First-principles data

formula  space group  system  theory  result
C<sub>3</sub>OSn<sub>4</sub>  R-3m  -  r2SCAN meta-GGA  V/N 14.1 Å^3/atom
AsSbSTe2  Imm2  -  DFT (PBEsol)  heat of formation 0.09 eV atom⁻¹
Fe3Ir2PdNi6  Pmm2  +2.4% biaxial strain in the (001) plane  DFT (PBEsol)  total magnetic moment per atom 1.11 μ_B/atom
O<sub>8</sub>P<sub>2</sub>RbV  C2/m  -  AM05  theoretical band gap E<sub>g</sub> 1.11 eV